Computed values

r2SCAN+rVV10 run on amorphous SiO₂ with a surface OH density of 4.1 nm⁻², C atom (in a molecule with no bond to the surface; bonded to 3 H and Ga; C-Ga 1.96 Å) of intact adsorbed GaMe3, θ = 0.69 nm⁻² (remark: one small patch, and a learned potential made the glass; the surface is metastable, as it has a lower form) finished: d(C–H) = 1.09 Å, z − z(top heavy atom of the adsorbate-free surface) = 1.7 Å